First-principles data

formula & system & method & remark & result \\
\hline
TeH⁻ formation by dissociative electron attachment to gas-phase TeH(hmds), with neutral hmds as co-fragment & hmds: bis(trimethylsilyl)amido & ωB97M-V//ωB97X-D3(BJ) & not checked against measurements & thermochemical reaction threshold ΔE(0 K) 0.31 eV \\
Mo(CO)6 on Si-terminated tetragonal MoSi2(112) in the presence of preadsorbed iodine (4.8 × 10¹⁴ atoms/cm²) & 1.65 nm² surface supercell & r²SCAN+rVV10//rev-vdW-DF2 & the same calculation in rev-vdW-DF2 missed its lab check on clean surfaces; an adsorbed state may be short-lived; it binds differently on the clean surface & E$_{ads}$ − E$_{ads}$(clean surface), positive if weaker 0.05 eV \\
first intermediate of aqueous Si-N bond scission by acid hydrolysis with H$_{3}$O⁺ in Si(OH)$_{3}$-NHSi(NH$_{2}$)$_{3}$, a cluster representing silicon nitride & 3 further explicit waters, etchant at 1 mol/L, associative path; at this point: adduct & B3LYP-D4/C-PCM & - & length of the Si–N bond to the leaving group 2.000 Å \\
gaseous Sn(O2CH)2 & name: bis(formato)tin & binary-encounter-Bethe (BEB) theory on Hartree-Fock orbitals with an ωB97M-V threshold & this method missed its lab check & maximum total EI cross section 11.8 Å² \\